First-principles data

DFT (r2SCAN) predicts that the neutral Cu interstitial in In2AsSb [P3m1, no. 156] (36-atom supercell) has a calculated E_gap (HOMO-LUMO) of 0.000 eV.
DFT-PBEsol predicts that a neutral As vacancy in Al3As2Sb [Cm] (30-atom cell) has a calculated E_gap (HOMO-LUMO) of 0.000 eV.
DFT (LDA) gives a neutral Se-site vacancy (site 3 of 7) in Mo4Se7Te [P3m1, no. 156] (48-atom supercell) a calculated E_gap (HOMO-LUMO) of 0.021 eV.
DFT-PBEsol predicts that a P-for-S substitution (site 2 of 5) in TiSn2S5Se [P3m1, no. 156] (site fraction 1/20) (remark: doubtful: the moment doesn't fit the electron count, so bands are partly filled on this k-mesh) has a calculated E_gap (HOMO-LUMO) of 0.000 eV.
DFT (LDA) gives a neutral Ge vacancy (next to 3 Ge and 1 Si) in Sn3SiGe4 [Cm] (under -0.5% of biaxial strain in the (11-20) plane (on the ordered crystal's own axes), 32-atom cell) a calculated E_gap (HOMO-LUMO) of 0.000 eV.
DFT (LDA) predicts that In2GaN3 [P3m1, no. 156] has a calculated E_gap (HOMO-LUMO) of 0.082 eV.
PBEsol0 predicts that a neutral O-site vacancy (next to 1 Ge and 2 Sn) in Sn2SiGeO8 [Immm, no. 71] (24-atom supercell) has a calculated E_gap (HOMO-LUMO) of 1.915 eV.
rev-vdW-DF2 gives MoAsI [P63mc] a calculated E_gap (HOMO-LUMO) of 0.000 eV.